Calculated properties

* hexagonal Hf<sub>6</sub>CoSb<sub>2</sub>(11-21) surface in P-62m, #189, no spin: r²SCAN E<sub>surf</sub> 1.75 J/m^2
* TiS<sub>2</sub>/1L HfSe<sub>2</sub>: r2SCAN+rVV10 work of separation without relaxation 0.252 J/m^2, vertical distance between the monolayer and the surface 3.31 Å, WF of the contact 5.98 eV, sheet-induced vacuum level shift -0.166 eV
* film of orthorhombic Ca<sub>3</sub>VN<sub>3</sub> (010) on orthorhombic RuGa<sub>2</sub> (010): r2SCAN+rVV10 with HSE06 band edges valence band lineup (Ca<sub>3</sub>VN<sub>3</sub> measured from RuGa<sub>2</sub>) -0.867 eV, conduction band lineup (Ca<sub>3</sub>VN<sub>3</sub> measured from RuGa<sub>2</sub>) 0.451 eV
* Hf3Si2 on InAs(001): r²SCAN interfacial energy γ 0.0210 J/m^2
* tetragonal RaLaFe<sub>2</sub>O<sub>5</sub> in P4/mmm, #123: r²SCAN atomic volume 13.7 Å3/atom
* tetragonal Tl<sub>2</sub>Cd<sub>5</sub>Te<sub>3</sub>F<sub>6</sub> in I-4m2, #119: r2SCAN+rVV10 calculated bandgap energy 1.73 eV
* GaN/Al<sub>0.875</sub>In<sub>0.125</sub>N heterostructure grown on GaN(10−10): HSE06 with spin–orbit coupling (remark: this method failed a lab check: barrier for holes) valence band lineup (GaN measured from Al0.875In0.125N) 0.397 eV
* β-SiB<sub>3</sub> (110) with a hexagonal GaN (10-10) overlayer: r2SCAN+rVV10 work of separation 2.60 J/m^2, minimum distance across the interface d<sub>min</sub> 1.52 Å, dipole potential step across the interface 0.354 eV
* Fm-3m LaSb(100) on Fm-3m KH(100): r2SCAN+rVV10 (remark: this method failed a lab check: work of separation) work of separation 0.424 J/m^2
* tetragonal ZrO<sub>2</sub> (001) with a bcc Mo (110) overlayer, lattice match 3: r2SCAN+rVV10 minimum distance across the interface d<sub>min</sub> 2.11 Å, dipole potential step across the interface 0.0337 eV
* LaInO<sub>3</sub>/PbSnO<sub>3</sub> heterostructure grown on PbSnO<sub>3</sub>(001): a dielectric-dependent hybrid with spin–orbit coupling valence band lineup (LaInO<sub>3</sub> measured from PbSnO<sub>3</sub>) -0.495 eV, calculated bandgap of LaInO<sub>3</sub> 4.86 eV, calculated bandgap of PbSnO<sub>3</sub> 3.00 eV
* cubic Ge (100) with a tetragonal TaO<sub>2</sub> (110) overlayer: r2SCAN+rVV10 (remark: this method failed a lab check: work of separation) work of separation 1.24 J/m^2
* R-3m Sb(0001) on Fm-3m NaCl(100): r2SCAN+rVV10 minimum distance across the interface d<sub>min</sub> 3.36 Å, dipole potential step across the interface 0.122 eV
* antiperovskite K<sub>3</sub>OI (100) with a rock-salt KF (100) overlayer, lattice match 2: r2SCAN+rVV10 work of separation 0.285 J/m^2, minimum distance across the interface d<sub>min</sub> 2.70 Å, dipole potential step across the interface -0.269 eV
* F-43m CuCl(110) on Pm-3m LaAlO3(110): r2SCAN+rVV10 with HSE06 band edges valence band lineup (CuCl measured from LaAlO<sub>3</sub>) 2.73 eV, conduction band lineup (CuCl measured from LaAlO<sub>3</sub>) 0.222 eV
* trigonal AlPO<sub>4</sub> (0001) with a fcc Au (111) overlayer: r2SCAN+rVV10 minimum distance across the interface d<sub>min</sub> 2.33 Å, dipole potential step across the interface -1.79 eV